Calculated properties

With r²SCAN, we obtain for a (100) slab of orthorhombic Mg-Al compound MgAl₂ (space group Cmcm) (6.2 Å thin film) a vacuum work function of 4.16 eV.
With r²SCAN, we obtain for the (100) surface of NbWMoSi6 (space group Fmm2) (4.6 Å film) a vacuum work function of 4.19 eV.
With GGA-PBEsol, we obtain for a (110) slab of cubic Mn-Ni-Al compound MnNi₂Al (space group Fm3̄m) (4.0 Å thin film) a vacuum work function of 4.61 eV.
With r²SCAN, we obtain for the (010) surface of ZrTiSi4 (space group Pmmn) (7.2 Å film) a vacuum work function of 4.45 eV.